DFT results

With r2SCAN+U, we obtain for orthorhombic IrRh₂MnO₈ (Cmmm) a Mn-site field-gradient asymmetry parameter of 0.76 and a Rh-site field-gradient asymmetry parameter of 0.31.
With r²SCAN, we obtain for tetragonal Ir₄YCaGe₄ (P4/mmm) an EFG tensor eigenvalue Vzz for Ir of 0.84 ×10²¹ V/m², an Ir-site field-gradient asymmetry parameter of 0.07, a magnitude of the Ir quadrupole coupling constant of 16.6 MHz and a highest Ir NQR frequency of 8.33 MHz.